[r²SCAN+rVV10] α-cristobalite SiO2(101) with 4.9 single silanols per nm², O atom (in C3H7O2Si; bonded to C; accepting 2 H bonds from O) of the adsorbed product of the step O-SiMe2(NMe2)* + HCOOH → O-SiMe2(O2CH)* + HNMe2 (earlier: SiMe2(NMe2)2 binds at O-H and loses NMe2 as HNMe2), coverage 0.61 per nm² (remark: the product may have lower forms): oxygen–carbon bond length = 1.22 angstrom, length of the shortest hydrogen bond accepted from O (H to acceptor) = 1.74 angstrom, height h above the top non-H atom of the adsorbate-free slab = 1.2 angstrom
[r²SCAN+rVV10] a free-standing (101) film of 6 cation layers cut from tetragonal (P42/nmc) HfO2, indexed on a 3.6 × 3.6 × 5.2 Å cell, bare, doped with 1 Ta for Hf and 1 N for O per 45 Å² cell, dopants in the middle layers (remark: not checked against measurements; the doped film is only metastable): shortest Ta–N distance = 1.89 angstrom, bond-vector change averaged over bonds far from the dopants = 0.04 angstrom
[r²SCAN+rVV10] Si-centred dangling bond with O₂Si back-bonds near the interface of SiO2 on Si(001), model #2, 0.9 Å into the amorphous SiO2 from interface 1, total charge 0, reaction: Si• + HF → Si-F + H (remark: one path at one site in one model; a route with other bond changes is lower; the released atom ends up bonded, not free; an end point may not be fully relaxed; more than one step, with one saddle converged; not checked against measurements): ΔE‡ (forward) = 0.94 eV
[r²SCAN] β-trisilicon tetranitride, complex formed by oxygen at an interstitial site and oxygen at an interstitial site, charge 0, C1 symmetry, atom: the defect's O with the shorter distance to its nearest Si, with 2 Si as neighbours (remark: further local modes may be missing): Si-O-Si angle = 109 degrees
[PBEsol] Cl-for-Al substitution at the Σ3 (112)[1-10] STGB of L1_2 Al3Sc, area per solute atom of 1.64 nm² (remark: not checked against measurements; the cut leaves faces that lie above the crystal's plain ones): Rice-Wang change in work of separation per solute atom, solute at its most stable site on either fracture surface (negative if embrittling) = -2.89 eV
[rev-vdW-DF2//r²SCAN+rVV10] fluorinated m-ZrO2(001), with 7.5 bridging F per nm², after adsorbing 3.7 HF per nm², reaction HF(g) → HF(surface, split or whole), periodic surface cell, 1.07 nm² in area (remark: not checked against measurements): average reaction energy from zero to this coverage = -1.36 eV, ΔEr averaged over the coverage interval starting at 1.9 nm⁻² and ending at this coverage = -1.32 eV
[r²SCAN+rVV10] amorphous TiO2 surface with an OH density of 4.1 nm⁻², reaction O-H* + MoO2Cl2 → O-MoO2Cl* + HCl at a full inhibitor layer of bis(dimethylamino)dimethylsilane (bound by SiMe2(NMe2)2 + H* → SiC4H12N* + C2H7N; 2.0 per nm²), less one molecule per cell,, 1.46 nm² of surface per supercell (remark: one patch of a glass that a learned potential made): Bader charge of the reacting O atom at the transition state = -1.19 e, Bader charge of the reacting H atom at the transition state = 0.54 e, Bader charge of the reacting Mo atom at the transition state = 2.56 e, Bader charge of the reacting Cl atom at the transition state = -0.62 e
[r²SCAN+rVV10] individual Ta atom on a free-standing 1H-MoSe2 membrane with a hole of one Mo atom and the six Se atoms bonded to it (remark: not checked against measurements; the empty opening is metastable; leaving the opening costs more): penetration barrier through the sheet from the landing site = 1.00 eV
[r²SCAN+rVV10//rev-vdW-DF2] OH_ads on rhodium (211) (remark: the same calculation in rev-vdW-DF2 missed its lab check; the slab's lower magnetic state isn't used): formation energy relative to H2O(g) and H2(g) = -0.70 eV
[HSE06-D3//r²SCAN+rVV10] XeF2 adsorbed on monolayer WSe2 (freestanding), adsorbed as the whole molecule, 0.66 per square nanometre (remark: not checked against measurements): adsorption energy E_ads (negative = exothermic) = -0.39 eV
[LC-ωPBE-D3(BJ)/SMD//B3LYP-D4] Si–Si backbond rupture by F⁻ in an aqueous medium at a Si(100) site modeled as Si(OH)2-Si on an edge of a Si10 cage with H termination, extra explicit waters: 3, etchant: 1 M, mechanism: associative (remark: this method missed its lab check): Gibbs free energy change from the separated reactants to the product complex at 25 °C = -38.5 kJ mol⁻¹
[rev-vdW-DF2 with HSE06 band edges] wurtzite AlN (P63mc), Cl on N's site, with the pure elements as reservoirs (remark: not converged with the cell's size; not checked against measurements): energy of defect formation with the Fermi level at the gap centre = 3.68 eV, lowest-formation-energy charge state at midgap = 2 e